Simulation summary

[ωB97M-V//ωB97X-D3(BJ)] the gas-phase dissociative ionization e⁻ + Si(CH2tBu)Cl3 → SiCl3⁺ + CH2tBu + 2 e⁻ (remark: not checked against measurements): thermochemical threshold Eth(0 K) = 11.70 eV
[B2GP-PLYP-D3(BJ)//ωB97X-D3(BJ)] gas-phase ion-pair dissociation e⁻ + MoFCl2 → MoCl2⁺ + F⁻ + e⁻ (remark: not checked against measurements): thermochemical threshold Eth(0 K) = 10.43 eV